Calculated properties

Task: estimate the DFT (r2SCAN) result for Pd5C3Bi [P-3].
Answer: calculated density 9.97 g cm⁻³, E_compound − E_competing phases 77 meV atom⁻¹, energy of cohesion 5.12 eV atom⁻¹ and N(E_F) 0.33 per eV per atom

Task: estimate the DFT (r2SCAN) result for GeMo2N4 [Pnnm].
Answer: calculated density 7.27 g cm⁻³, E_compound − E_competing phases 101 meV atom⁻¹, energy of cohesion 5.23 eV atom⁻¹ and N(E_F) 0.04 per eV per atom

Q: What does DFT (r2SCAN) give for LiV2MoRh4Sb4 [P-42m]?
A: The calculated density is 8.20 g cm⁻³, the E_compound − E_competing phases is 41 meV atom⁻¹, the energy of cohesion is 4.49 eV atom⁻¹ and the N(E_F) is 0.27 per eV per atom.

Task: estimate the DFT (r2SCAN) result for La3CuO5 [Pnma].
Answer: calculated density 5.91 g cm⁻³, E_compound − E_competing phases 30 meV atom⁻¹ and energy of cohesion 6.46 eV atom⁻¹

Task: estimate the r²SCAN+rVV10 result for ScAlP [Cmme].
Answer: calculated density 3.20 g cm⁻³, E_compound − E_competing phases 40 meV atom⁻¹, energy of cohesion 4.93 eV atom⁻¹ and N(E_F) 0.21 per eV per atom

Q: What does DFT (r2SCAN) give for CsClO4 [Pnma]?
A: The calculated density is 3.32 g cm⁻³, the E_compound − E_competing phases is 16 meV atom⁻¹ and the energy of cohesion is 2.98 eV atom⁻¹.
As measured, it has a density of 3.33 g/cm³ (277 K).

Q: What does r²SCAN+rVV10 give for Ag2Ta2Se5 [P21/c]?
A: The calculated density is 8.07 g cm⁻³, the E_compound − E_competing phases is 27 meV atom⁻¹, the energy of cohesion is 4.70 eV atom⁻¹ and the N(E_F) is 0.36 per eV per atom.

Q: What does r²SCAN+rVV10 give for HfMoO5 [P-1]?
A: The calculated density is 7.03 g cm⁻³, the E_compound − E_competing phases is 45 meV atom⁻¹ and the energy of cohesion is 6.66 eV atom⁻¹.

Task: estimate the r²SCAN+U result for Cu3GeSi2O9 [P-1].
Answer: calculated density 3.19 g cm⁻³ and E_compound − E_competing phases 40 meV atom⁻¹

Task: estimate the DFT (r2SCAN) result for LiMn3 [Fm-3m].
Answer: calculated density 4.87 g cm⁻³, E_compound − E_competing phases 76 meV atom⁻¹, energy of cohesion 2.74 eV atom⁻¹ and N(E_F) 0.34 per eV per atom

Task: estimate the DFT (r2SCAN) result for ThC [P63/mmc].
Answer: calculated density 10.67 g cm⁻³, E_compound − E_competing phases 331 meV atom⁻¹, energy of cohesion 6.86 eV atom⁻¹ and N(E_F) 0.53 per eV per atom
Measurements on ThC (B1, Fm-3m) find a density of 10.62 g/cm³. Measurements on ThC (cubic, Fm-3m) find a cohesive energy of 7.35 eV per atom (atomization energy from thermochemical data at 298 K).

Task: estimate the r²SCAN+rVV10 result for AuSb2 [Pnnm] (no spin).
Answer: calculated density 9.33 g cm⁻³, energy of cohesion 3.16 eV atom⁻¹ and N(E_F) 0.439 per eV per atom
In the lab, AuSb2 (aurostibite, pyrite type, Pa-3) shows a density of 9.98 g/cm³ (synthetic material).

Q: What does DFT (r2SCAN) give for ordered Cs0.5Rb0.5PaTe3 [Fm-3m]?
A: The calculated density is 5.74 g cm⁻³, the E_compound − E_competing phases is 14 meV atom⁻¹ and the energy of cohesion is 3.93 eV atom⁻¹.

Q: What does r²SCAN+rVV10 give for PtWCl6 [P-1]?
A: The calculated density is 5.08 g cm⁻³, the E_compound − E_competing phases is 101 meV atom⁻¹ and the energy of cohesion is 3.68 eV atom⁻¹.

Q: What does r²SCAN+rVV10 give for Sn4Ge11O8 [P1] (no spin)?
A: The calculated density is 6.18 g cm⁻³, the energy of cohesion is 4.31 eV atom⁻¹ and the N(E_F) is 0.202 per eV per atom.

Task: estimate the r²SCAN+rVV10 result for YAl3Se6 [P1].
Answer: calculated density 4.13 g cm⁻³, E_compound − E_competing phases 72 meV atom⁻¹ and energy of cohesion 4.40 eV atom⁻¹